Simulation summary

[transition-state theory on rev-vdW-DF2//r2SCAN+rVV10] non-crystalline SiO₂ with 4.1 surface OH groups per square nanometer, reaction O-H* + SiH(NMe2)3 → O-SiH(NMe2)2* + HNMe2 (SiH(NMe2)3 = tris(dimethylamino)silane) at a full inhibitor layer of (dimethylamino)trimethylsilane (bound by SiMe3(NMe2) + H* → SiC3H9* + C2H7N; 2.8 per nm²), less one molecule per cell,, 10 Pa gas pressure, 1.45 nm² cell (remark: not checked against measurements; a higher saddle may lie on the way; an unconfirmed saddle; one patch of a glass that a learned potential made; the by-product is still bonded; the slab has a lower form; with estimated vibrations): log₁₀ of the net reaction rate per surface site (s⁻¹) at 150 °C, side reactions ignored = -7.8, log₁₀ of the net reaction rate per surface site (s⁻¹) at 250 °C, side reactions ignored = -6.9, log₁₀ of the net reaction rate per surface site (s⁻¹) at 350 °C, side reactions ignored = -6.3